First-principles data

Within r2SCAN meta-GGA, a Zn atom (bonded to 4 O at 1.92 to 2.02 Å) (the lower in coupling of 2 such) in amorphous InZnO_x (In/Zn = 1/3) (defect-free, quenched sample 6) (remark: such values missed their lab check; a learned potential made the glass) is found to have a quadrupole coupling C_Q of ⁶⁷Zn of 7.4 MHz and a field-gradient asymmetry η of 0.85.